Q: What does DFT (r2SCAN) give for TiHf2O6 (space group P-1)?
A: The G is 52 GPa and the modulus of elasticity is 142 GPa.

Task: estimate the DFT (r2SCAN) result for GaCoMgO4 (space group Imma).
Answer: G 101 GPa and modulus of elasticity 262 GPa

Task: estimate the DFT (r2SCAN) result for Nb12TaBa4RbO22 (space group I4mm).
Answer: G 91 GPa and modulus of elasticity 230 GPa

Q: What does r2SCAN+U give for V2SiO4 (space group Fd-3m)?
A: The G is 109 GPa and the modulus of elasticity is 277 GPa.

Task: estimate the DFT (r2SCAN) result for NiCoFe2P8 (space group P1).
Answer: G 130 GPa and modulus of elasticity 310 GPa

Q: What does DFT (r2SCAN) give for FeSi15H14 (space group P1)?
A: The G is 38 GPa and the modulus of elasticity is 96 GPa.

Q: What does DFT (r2SCAN) give for SnHf2O5 (space group P2_1/c)?
A: The G is 57 GPa and the modulus of elasticity is 139 GPa.

Q: What does DFT (r2SCAN) give for natisite-type TiNa2GeO5?
A: The G is 48 GPa and the modulus of elasticity is 124 GPa.

Task: estimate the r2SCAN+rVV10 result for Be2GaAlSbAsTe2 (space group R3m).
Answer: G 40 GPa and modulus of elasticity 98 GPa

Q: What does DFT (r2SCAN) give for Ni2In3 (space group P-3m1)?
A: The G is 55 GPa and the modulus of elasticity is 142 GPa.

Task: estimate the DFT (r2SCAN) result for Mg3Sc9B12F2 (space group P31m).
Answer: G 71 GPa and modulus of elasticity 177 GPa

Q: What does DFT (r2SCAN) give for Hf5AuB8Bi (space group P3m1)?
A: The G is 88 GPa and the modulus of elasticity is 226 GPa.

Task: estimate the DFT (r2SCAN) result for Zr5CeN8 (space group Pmn2_1).
Answer: G 85 GPa and modulus of elasticity 223 GPa

Task: estimate the DFT (r2SCAN) result for AlRu2Fe2Ti2SiH (space group Pmmm).
Answer: G 135 GPa and modulus of elasticity 332 GPa

Task: estimate the DFT (r2SCAN) result for GaCoMo (space group F-43m).
Answer: G 98 GPa and modulus of elasticity 253 GPa

Task: estimate the DFT (r2SCAN) result for Nb3HfPb3TlO13 (space group R3).
Answer: G 53 GPa and modulus of elasticity 136 GPa

Task: estimate the DFT (r2SCAN) result for Ni5Co7Sc3 (space group Fm-3m).
Answer: G 66 GPa and modulus of elasticity 173 GPa

Task: estimate the DFT (r2SCAN) result for CePbSi2O8 (space group I-4m2).
Answer: G 58 GPa and modulus of elasticity 155 GPa

Q: What does DFT (r2SCAN) give for Sn7PbSr8K8HBr2Cl36F (space group P1)?
A: The G is 12 GPa and the modulus of elasticity is 30 GPa.

Q: What does r2SCAN+U give for FeMg2Li3O6 (space group C2/m)?
A: The G is 79 GPa and the modulus of elasticity is 192 GPa.

Task: estimate the r2SCAN+rVV10 result for Rh4Sb3Te5 (space group R3).
Answer: G 68 GPa and modulus of elasticity 170 GPa

Task: estimate the DFT (r2SCAN) result for Pa3Si (space group Pm-3m).
Answer: G 62 GPa and modulus of elasticity 158 GPa

Q: What does DFT (r2SCAN) give for BiSbO3 (space group P2_1/c)?
A: The G is 27 GPa and the modulus of elasticity is 65 GPa.

Q: What does DFT (r2SCAN) give for Pt3Fe26 (space group R-3m)?
A: The G is 73 GPa and the modulus of elasticity is 193 GPa.

Task: estimate the r2SCAN+rVV10 result for SnCuAgTe3 (space group P2_1/m).
Answer: G 12 GPa and modulus of elasticity 33 GPa

Task: estimate the DFT (r2SCAN) result for Ir2Co (space group P6_3/mmc).
Answer: G 189 GPa and modulus of elasticity 472 GPa

Task: estimate the r2SCAN+U+rVV10 result for Ni7K2O14 (space group R-3).
Answer: G 35 GPa and modulus of elasticity 90 GPa

Task: estimate the DFT (r2SCAN) result for NbLi7O6 (space group R3).
Answer: G 62 GPa and modulus of elasticity 156 GPa

Task: estimate the DFT (r2SCAN) result for LiMg31O32 (space group Pm-3m).
Answer: G 119 GPa and modulus of elasticity 287 GPa

Task: estimate the r2SCAN+rVV10 result for RaB2O4 (space group Pnnm).
Answer: G 39 GPa and modulus of elasticity 101 GPa

Task: estimate the DFT (r2SCAN) result for NaCo4Al2As2 (space group P4/mmm).
Answer: G 71 GPa and modulus of elasticity 164 GPa

Q: What does DFT (r2SCAN) give for Au4Zr9C6 (space group I4/mmm)?
A: The G is 101 GPa and the modulus of elasticity is 257 GPa.